| Crystal | System | Method | Remark | Result |
|---|---|---|---|---|
| α-cristobalite SiO2(101) with 4.9 F per nm² | ligand transfer F* + HCOOH → HCOO* + HF, which hands HCOO to a top Si atom (originally bonded to 3 O and 1 F), 1.63 nm² cell | r2SCAN+rVV10 | not checked against measurements | E_ads before reaction (negative = bound) -0.45 eV; E_rxn, isolated reactants to isolated products 0.57 eV; ΔE from separated reactants to adsorbed products, prior to desorption 0.06 eV; reaction energy of the product desorption step 0.51 eV |
| 4H-SiC (0001) surface with the remaining sites H-covered | reaction H(g) + Cl* → HCl(g) (abstraction by a radical) at a surface Si atom, co-adsorbed H on an adjacent Si, slab supercell with 0.98 nm² surface area per side | HSE06-D3(BJ)//r2SCAN+rVV10 | not checked against measurements | E_ads before reaction (negative = bound) -0.01 eV; energy of reaction between isolated reactants and isolated products 0.41 eV; energy of the adsorbed products relative to the separated reactants, before desorption 0.23 eV; E_des (product) 0.17 eV |
| slab of Ge(111) whose top-layer atoms are each capped with one Br | etch step (*Ge)3GeBr + HF(g) → (*Ge)2GeBrF + *GeH (HF breaking the Ge-Ge back bond), simulation box with 1.25 nm² in-plane area | HSE06-D3(BJ)//r2SCAN+rVV10 | not checked against measurements | adsorption energy E_ads before reaction (negative = exothermic) -0.17 eV; ΔEr for the best of the sites examined (separated reactants to product) 1.41 eV |
| Si(100)-(2×1), with one H on each dimer atom | reaction Si-H* + SiH3(NMe2) → Si-SiH3* + HNMe2 (ligand exchange on a hydrogen-ended surface), 1.18 nm² cell | r2SCAN+rVV10 | not checked against measurements | adsorption energy E_ads of the reactant (negative = exothermic) -0.37 eV; E(separated products) − E(separated reactants) 0.09 eV; reaction energy ΔEr before product desorption, referenced to the separated reactants -0.18 eV; energy cost of releasing the product molecule from the surface into the gas phase 0.27 eV |
| bare GaN(10-10) surface | reaction GeH4(g) → GeH3* + H* (dissociative adsorption; GeH3 goes to the N atom and H to the Ga atom) at two top atoms that face each other across a trough (bare Ga and bare N), slab model with a 1.32 nm² lateral cell | ωB97M-V//r2SCAN+rVV10 | not checked against measurements | E_ads before reaction (negative = bound) -0.47 eV; reaction energy with the separated reactants as the zero of energy, to the product -1.44 eV; energy of reaction from isolated reactants to product, at the best site identified -1.83 eV |
| hydroxylated (0001) surface of wurtzite-type ZnO, bearing 5.6 bridging OH groups per square nanometre | reaction OH* + phenol → OPh* + H2O (surface group's replacement), slab model with a 1.08 nm² lateral cell | r2SCAN+rVV10 | not checked against measurements; the polar slab has an unscreened field | E_ads before reaction (negative = bound) -1.05 eV; ΔE_rxn from the separated reactants to the separated products, at the most favourable site found -0.55 eV |
| α-Al2O3(0001) after chlorination, bearing 5.1 terminal Cl and 5.1 bridging OH per nm² | reaction O-H* + ZnEt2 → O-ZnEt* + C2H6 (first ligand exchange), slab model with a 1.37 nm² lateral cell | HSE06-D3(BJ)//r2SCAN+rVV10 | not checked against measurements | E_ads before reaction (negative = bound) -0.43 eV; energy of reaction between isolated reactants and isolated products -1.47 eV; ΔE_rxn from the separated reactants to the separated products, at the most favourable site found -1.82 eV; energy of the adsorbed products relative to the separated reactants, before desorption -1.67 eV; E_des (product) 0.20 eV |
| beta-ZrF4 (-111) | ligand transfer F* + CCl4 → Cl* + CFCl3, which hands Cl to a top Zr atom (originally bonded to 6 F), periodic surface cell, 1.80 nm² in area | r2SCAN+rVV10 | not checked against measurements | E_ads before reaction (negative = bound) -0.59 eV; E_rxn, isolated reactants to isolated products 0.01 eV; ΔE from separated reactants to adsorbed products, prior to desorption -0.47 eV; reaction energy of the product desorption step 0.48 eV |
| β-Si3N4(0001) (NH2: 6.0/nm², NH: 6.0/nm²) | reaction N-H* + BEt3 → N-BEt2* + C2H6 (first ligand exchange), simulation box cross-sectional area: 1.50 nm2 | RPBE//r2SCAN+rVV10 | not checked against measurements | adsorption energy E_ads of the reactant (negative = exothermic) 0.55 eV; E(separated products) − E(separated reactants) -0.99 eV; reaction energy ΔEr before product desorption, referenced to the separated reactants -0.86 eV; energy cost of releasing the product molecule from the surface into the gas phase -0.13 eV |
| 2×1 dimer-reconstructed diamond(100) surface, one F per dimer atom | etch step (*C)2(*CF)CF + F(g) → (*C)(*CF)CF2 + *C• (F• breaking the C-C back bond), periodic surface cell, 1.01 nm² in area | rev-vdW-DF2//r2SCAN+rVV10 | not checked against measurements | E_ads before reaction (negative = bound) -0.11 eV; reaction energy with the separated reactants as the zero of energy 1.55 eV |
| defective α-AlF3(01-12) surface with one AlF3 added as an ad-unit | ligand transfer F* + Ga(NMe2)3 → NMe2* + GaF(NMe2)2, which hands NMe2 to the added Al atom (originally bonded to 5 F), periodic surface cell, 1.92 nm² in area | r2SCAN+rVV10 | not checked against measurements | E_ads before reaction (negative = bound) -2.31 eV; ΔE from separated reactants to adsorbed products, prior to desorption -2.28 eV; E_rxn for the most stable form of the surface found, isolated reactants to isolated products -0.37 eV |
| bare GaAs(110) surface | reaction SbH3(g) → SbH2* + H* (dissociative adsorption; SbH2 goes to the Ga atom and H to the As atom) at two bonded surface atoms (bare Ga and bare As), slab model with a 1.35 nm² lateral cell | ωB97M-V//r2SCAN+rVV10 | not checked against measurements | E_ads before reaction (negative = bound) -0.69 eV; reaction energy with the separated reactants as the zero of energy, to the product -0.44 eV; energy of reaction from isolated reactants to product, at the best site identified -1.03 eV |
| amorphous HfO2 with 6.7 F per nm² | ligand transfer F* + CCl4 → Cl* + CFCl3, which hands Cl to a top Hf atom (originally bonded to 5 F and 1 O), 1.19 nm² cell | rev-vdW-DF2//r2SCAN+rVV10 | not checked against measurements; one patch of a glass that a learned potential made; the surface is metastable, as it has a lower form | E_ads before reaction (negative = bound) -0.60 eV; E_rxn, isolated reactants to isolated products 0.09 eV; ΔE from separated reactants to adsorbed products, prior to desorption -0.46 eV; reaction energy of the product desorption step 0.56 eV |